Computed values

Task: estimate the ωB97M-V//ωB97X-D3(BJ) result for gas-phase HCO⁺ production via e⁻ + HCOOH → HCO⁺ + OH + 2e⁻ (parent molecule: formic acid).
Answer: 0 K thermochemical threshold energy 12.84 eV

Q: What does r2SCAN-D4//ωB97X-D3(BJ) give for the gas-phase dissociative ionization e⁻ + AsHI → AsH⁺ + I + 2 e⁻ (remark: not checked against measurements)?
A: The 0 K thermochemical threshold energy is 11.94 eV.

Q: What does r2SCAN-D4//ωB97X-D3(BJ) give for the gas-phase ion-pair formation e⁻ + CHF2Cl → CF2Cl⁺ + H⁻ + e⁻ (remark: not checked against measurements)?
A: The 0 K thermochemical threshold energy is 11.94 eV.

Q: What does PBE0-D3(BJ)//ωB97X-D3(BJ) give for the gas-phase dissociative electron attachment e⁻ + C2F5I → CF2ICF2 + F⁻ (parent molecule: pentafluoroiodoethane) (remark: not checked against measurements)?
A: The 0 K thermochemical threshold energy is 1.82 eV.

Task: estimate the ωB97M-V//ωB97X-D3(BJ) result for the gas-phase electron-impact dissociative ionization e + SiFClI₂ → SiClI₂⁺ + F + 2e (remark: not checked against measurements).
Answer: 0 K thermochemical threshold energy 13.69 eV

Q: What does CCSD(T)//ωB97X-D3(BJ) give for the gas-phase electron-impact dissociative ionization FCO + e⁻ → O⁺ + CF + 2e⁻ (remark: not checked against measurements)?
A: The 0 K thermochemical threshold energy is 20.30 eV.

Q: What does ωB97M-V//ωB97X-D3(BJ) give for the gas-phase dissociative ionization e⁻ + CH2Br → CHBr⁺ + H + 2 e⁻ (remark: not checked against measurements)?
A: The 0 K thermochemical threshold energy is 13.33 eV.

Task: estimate the r2SCAN-D4//ωB97X-D3(BJ) result for the gas-phase ion-pair formation e⁻ + GeMe3Cl → GeMe2Cl⁺ + CH3⁻ + e⁻ (remark: not checked against measurements).
Answer: 0 K thermochemical threshold energy 10.26 eV

Q: What does r2SCAN-D4//ωB97X-D3(BJ) give for the gas-phase electron-impact dissociative ionization e + MoF(NH₂) → Mo(NH₂)⁺ + F + 2e (remark: not checked against measurements)?
A: The 0 K thermochemical threshold energy is 12.38 eV.

Task: estimate the PBE0-D3(BJ)//ωB97X-D3(BJ) result for the gas-phase electron-impact dissociative ionization e + MoCl₂(CO) → MoCl(CO)⁺ + Cl + 2e (remark: not checked against measurements; a ground state's spin is unsure).
Answer: 0 K thermochemical threshold energy 11.61 eV

Task: estimate the PBE0-D3(BJ)//ωB97X-D3(BJ) result for electron-impact ion-pair formation from gas-phase WClBr₃ giving WClBr₂⁺ and Br⁻ (remark: not checked against measurements; a ground state's spin is unsure).
Answer: 0 K thermochemical threshold energy 8.06 eV

Q: What does B2GP-PLYP-D3(BJ)//ωB97X-D3(BJ) give for the gas-phase dissociative ionization e⁻ + Pt(CO)2(SMe2) → Pt(CO)2⁺ + Me2S + 2 e⁻ (remark: not checked against measurements)?
A: The 0 K thermochemical threshold energy is 10.02 eV.

Task: estimate the r2SCAN-D4//ωB97X-D3(BJ) result for the gas-phase dissociative electron attachment e⁻ + PCl2(SH) → PCl2 + SH⁻ (remark: not checked against measurements).
Answer: 0 K thermochemical threshold energy 0.33 eV

Task: estimate the PBE0-D3(BJ)//ωB97X-D3(BJ) result for electron-impact ion-pair formation from gas-phase BCl₂ giving BCl⁺ and Cl⁻ (remark: not checked against measurements).
Answer: 0 K thermochemical threshold energy 9.96 eV

Q: What does r2SCAN-D4//ωB97X-D3(BJ) give for the gas-phase electron-impact dissociative ionization e + IrF(CO)₂ → Ir(CO)₂⁺ + F + 2e (remark: not checked against measurements; a ground state's spin is unsure)?
A: The 0 K thermochemical threshold energy is 13.50 eV.

Q: What does ωB97M-V//ωB97X-D3(BJ) give for the gas-phase dissociative ionization e⁻ + CHFBrI → CHFBr + I⁺ + 2 e⁻?
A: The 0 K thermochemical threshold energy is 12.36 eV.

Task: estimate the PBE0-D3(BJ)//ωB97X-D3(BJ) result for the gas-phase dissociative ionization e⁻ + SiMe(OEt)2 → SiMe(OEt)⁺ + OEt + 2 e⁻ (remark: not checked against measurements; a structure keeps a stray imaginary mode).
Answer: 0 K thermochemical threshold energy 10.93 eV

Q: What does ωB97M-V//ωB97X-D3(BJ) give for the gas-phase dissociative ionization e⁻ + InMe(NHMe) → InMe⁺ + NHMe + 2 e⁻ (remark: not checked against measurements)?
A: The 0 K thermochemical threshold energy is 8.71 eV.

Task: estimate the r2SCAN-D4//ωB97X-D3(BJ) result for the gas-phase dissociative ionization e⁻ + CF3OCHF2 → CF3OCF2⁺ + H + 2 e⁻ (parent molecule: difluoromethyl trifluoromethyl ether).
Answer: 0 K thermochemical threshold energy 12.33 eV

Task: estimate the CCSD(T)//ωB97X-D3(BJ) result for electron-impact ion-pair formation from gas-phase Bi(NH₂)₃ yielding Bi(NH₂)₂⁺ and NH₂⁻ (remark: not checked against measurements).
Answer: 0 K thermochemical threshold energy 8.34 eV

Task: estimate the CCSD(T)//ωB97X-D3(BJ) result for the gas-phase dissociative ionization e⁻ + TeCl(SMe) → Te(SMe) + Cl⁺ + 2 e⁻ (remark: not checked against measurements).
Answer: 0 K thermochemical threshold energy 15.48 eV

Task: estimate the B2GP-PLYP-D3(BJ)//ωB97X-D3(BJ) result for the gas-phase dissociative electron attachment e⁻ + TiOI2 → TiOI⁻ + I (remark: not checked against measurements).
Answer: 0 K thermochemical threshold energy 1.78 eV

Q: What does B2GP-PLYP-D3(BJ)//ωB97X-D3(BJ) give for the gas-phase ion-pair formation e⁻ + Mo(NtBu)2Me2 → Mo(NtBu)2Me⁺ + CH3⁻ + e⁻ (remark: not checked against measurements)?
A: The 0 K thermochemical threshold energy is 9.21 eV.

Task: estimate the ωB97M-V//ωB97X-D3(BJ) result for the gas-phase dissociative electron attachment e⁻ + TiPhCl3 → TiPhCl2⁻ + Cl (remark: not checked against measurements).
Answer: 0 K thermochemical threshold energy 2.10 eV